Calculated properties

Within r2SCAN on HSE06 geometries, a defect pair of hafnium on the aluminum site and silicon on the aluminum site in θ-Al₂O₃ (charge -1, spin 1/2, on the Al site with 4 O at a mean 1.77 Å and the Al site with 6 O at a mean 1.93 Å, about Cs symmetry, nucleus: Al with 6 O at 1.82 to 2.03 Å, 4.59 Å from the atom with the most spin) is found to have a ²⁷Al quadrupolar coupling constant of -5.55 MHz and a net spin within the atom's Voronoi cell of 0.009 electrons.
Within DD-PBE0 on HSE06 geometries, selenium on the nitrogen site in 2H-AlN (charge 0, spin 1/2, about Cs symmetry, nucleus: Al with 4 N at 1.86 to 1.90 Å, 4.96 Å from the atom with the most spin, mean of 2 alike) (remark: the sign means little, as η is near 1) is found to have a ²⁷Al quadrupolar coupling constant of 2.33 MHz.